Simulation summary

MgZnO2 (110) in P4/mmm, no. 123 (4.3 Å film) was studied in LDA, where its E_surf equals 1.04 J/m². A 2D sheet of HfNbSe4 in P2/m, no. 10 (3 layers) was studied in PBE+D3(BJ), where its density of states N(E) averaged over approximately EF ± 0.2 eV equals 0.428 states/eV per atom. Within PBE, CoFe in R-3m, no. 166 is found to have a density of states N(E) averaged over approximately EF ± 0.2 eV of 1.090 states/eV per atom, an average electron speed at the Fermi level of 2.895 10⁵ m/s, a spin polarisation of the electronic states near the Fermi level of -64.20 % and a largest single-site spin moment (m_max) of 2.488 μB. Measurements on CoFe (CuZn type, Pm-3m) find an ordered moment of 3 μB (for Fe, ordered state). Within r2SCAN+D3(BJ), a 2D sheet of MoSTe in R3m, no. 160 (1 layer) is found to have a computed lowest direct band-gap energy E_dir of 1.515 eV. Hf3TiO8 in I-42m was studied in HSE06+D3(BJ)-ATM, where its computed largest energy gap near the Fermi level equals 5.092 eV and its computed E_LUMO − E_HOMO equals 5.092 eV. Within LDA+SOC, a sheet of SnSSe in P63mc (3 layers) (remark: doubtful) is found to have an EA of 6.18 eV. The (10-10) surface of TaNbC2 in P-3m1 (16.2 Å film) was studied in PBEsol (remark: doubtful), where its density of states N(E) averaged over approximately EF ± 0.2 eV equals 0.446 states/eV per atom. Ag2Cu3Cl4Br in R3m was studied in PET-OMat-S (machine-learned potential), where its stiffness matrix element C44 equals 7.85 GPa. Within PBEsol, zinc-blende SnGe (110) (4.3 Å film, hydrogen-capped) is found to have a surface energy γ relative to the bulk crystal and gas-phase H2 of 0.410 J/m². Within SevenNet-0 (machine-learned potential), La2LuAlO6 in C2/m, no. 12 (remark: doubtful: the cell and its end members may not have kept one structure) is found to have a formation energy referenced to the Imma phases of LaAlO3 and LaLuO3 of 33.56 meV atom⁻¹. Within SevenNet-0 (machine-learned potential), K2AgBi in Cmcm, no. 63 is found to have a bulk modulus B0 of 12 GPa. KSb (010) in P2_1/c, no. 14 (10.6 Å film) was studied in HSE06@PBE (remark: doubtful: the step to a band edge, which was taken from another method's bands, may not hold here), where its EA equals 3.16 eV. Si8Ge3C in Pm, no. 6 was studied in PBEsol (remark: doubtful: the cell and its end members may not have kept one structure), where its formation energy referenced to the Pm phases of Si2C and Si2Ge equals 57.70 meV atom⁻¹. The (11-20) surface of InGa2AlSb4 in R3m (4.4 Å film) was studied in r2SCAN+rVV10 (remark: doubtful: it includes the strain energy of another functional's geometry), where its E_surf equals 0.53 J/m². Sn2Ge3Se2Te3 in Cm, no. 8 was studied in SevenNet-0 (machine-learned potential), where its bulk modulus B0 equals 23 GPa. Within MACE-MPA-0 (machine-learned potential), Sc4C3N in Pm-3m, no. 221 is found to have a V/N of 12.6 Å³/atom. Within LDA, a 2D sheet of GeSb2Te4 in R3m, no. 160 (1 layer) is found to have a cleavage energy Ecl of 0.39 J/m². ZrHf5C6 in C2/m, no. 12 was studied in PET-MAD-S 1.6 (machine-learned potential), where its bulk modulus B0 equals 215 GPa. Se on the Br site in Be2YN2Br in P-6m2, no. 187 (1 in 4) was studied in PBE (remark: doubtful: the average over energy may be far from the value at the Fermi level itself, and can even change the other way), where its density of states N(E) averaged over approximately EF ± 0.4 eV equals 0.259 states/eV per atom. CsKSnCl6 in F-43m, no. 216 was studied in MACE-MPA-0 (machine-learned potential), where its V/N equals 32.2 Å³/atom. Within LDA, Al2B3P5 in Cm, no. 8 is found to have a computed band gap Eg of 0.48 eV. Si (001) (9.6 Å film, hydrogen-capped) was studied in HSE06@PBE, where its EA equals 3.50 eV. wurtzite InSb (10-10) (4.0 Å film) was studied in PBE, where its average nearest-neighbor distance ⟨dNN⟩ equals 2.851 Å, its slab thickness between the outermost nuclei equals 2.267 Å and its shortest interatomic distance d_min equals 2.851 Å. Within PBEsol, Al on the Ge site (next to 1 Ge and 3 Sn) in Ge3Sn in P3m1, no. 156 (1 in 27) is found to have a lattice constant a of 4.145 Å, a length of lattice vector c of 6.909 Å, an average distance from the impurity site to the 4 nearest atoms of 2.564 Å and a relative change in volume per atom of 0.103 %.